According to DFT (r2SCAN), trigonal ScMg3Ir8 (P3m1) has a real permittivity ε′ at 633 nm of -2.2 and an imaginary relative permittivity (2nk) at 633 nm of 33.